DFT results

- Cu(100) (clean surface), ordered monolayer of the phosphonic acid C8H19O3P (R-PO(OH)2 → RPO3H* + ½ H2, R = octyl), molecular coverage 3.94 nm⁻², 1 per periodic cell: r2SCAN+rVV10 on rev-vdW-DF2 geometries (remark: this kind of calculation missed its lab check; such changes were mostly too negative) work-function modification Δϕ due to the coating -1.46 eV